Q: What does r2SCAN with HSE06 band edges give for Sb at the Sn position in Sn2BaO3 in C2/c (remark: further charges may be stable)?
A: The unpaired electrons (charge +1) is 0.00 and the unpaired electrons (charge 0) is 1.

Q: What does r2SCAN with HSE06 band edges give for Si vacancy in Ti2Pt2SnSi in Pm (site 1a at 0.25 0 0.24) (remark: further charges may be stable)?
A: The unpaired electrons (charge +1) is 1, the unpaired electrons (charge 0) is 2, the unpaired electrons (charge -3) is 1 and the unpaired electrons (charge -4) is 0.00.

Task: estimate the r2SCAN with HSE06 band edges result for a S antisite on the Zn site in ZnSr2S3 in Pnma (remark: further charges may be stable).
Answer: unpaired electrons (charge +2) 0.00, unpaired electrons (charge 0) 0.00, unpaired electrons (charge -1) 1 and unpaired electrons (charge -2) 0.00

Task: estimate the r2SCAN with HSE06 band edges result for Cr on Mg's site in Mg2Mo3O8 in P63mc (site 2b at 1/3 2/3 0.44) (remark: further charges may be stable).
Answer: unpaired electrons (charge +1) 3 and unpaired electrons (charge 0) 2

Q: What does r2SCAN with HSE06 band edges give for a native O interstitial in strontium orthogermanate (Sr2GeO4) in Fddd?
A: The unpaired electrons (charge +2) is 0.00, the unpaired electrons (charge +1) is 1, the unpaired electrons (charge 0) is 0.00, the unpaired electrons (charge -1) is 1 and the unpaired electrons (charge -2) is 0.00.

Q: What does r2SCAN with HSE06 band edges give for the Cd vacancy in stannite copper cadmium tin sulfide (remark: further charges may be stable)?
A: The unpaired electrons (charge 0) is 0.00, the unpaired electrons (charge -1) is 1 and the unpaired electrons (charge -2) is 0.00.

Q: What does r2SCAN with HSE06 band edges give for a native Ca interstitial in Ca2Ge3O8 in C2/m (remark: further charges may be stable)?
A: The unpaired electrons (charge +2) is 0.00 and the unpaired electrons (charge +1) is 1.

Q: What does r2SCAN with HSE06 band edges give for a Bi antisite on the S site in wittichenite (Cu3BiS3) (4a site at (0.12, 0.55, 0.75))?
A: The unpaired electrons (charge 0) is 1 and the unpaired electrons (charge -1) is 0.00.

Q: What does r2SCAN with HSE06 band edges give for Mg at the Sc position in double perovskite TaScBa2O6 in Fm-3m?
A: The unpaired electrons (charge +2) is 1, the unpaired electrons (charge +1) is 0.00, the unpaired electrons (charge 0) is 1 and the unpaired electrons (charge -1) is 0.00.

Q: What does r2SCAN+rVV10 with HSE06 band edges give for a native Te interstitial in BeCdTe2 in I-42d?
A: The unpaired electrons (charge +2) is 0.00, the unpaired electrons (charge +1) is 1, the unpaired electrons (charge 0) is 0.00, the unpaired electrons (charge -1) is 1 and the unpaired electrons (charge -2) is 0.00.

Task: estimate the r2SCAN with HSE06 band edges result for Co at the Zn position in zinc thiogallate (ZnGa2S4) in P-42m (remark: further charges may be stable).
Answer: unpaired electrons (charge +1) 4, unpaired electrons (charge 0) 3 and unpaired electrons (charge -1) 2

Q: What does r2SCAN+rVV10 with HSE06 band edges give for As on Se's site in Hg2P2Se6 in C2/c (site 8f at 0.13 0.2 0.61)?
A: The unpaired electrons (charge +3) is 0.00, the unpaired electrons (charge +1) is 0.00, the unpaired electrons (charge 0) is 1 and the unpaired electrons (charge -1) is 0.00.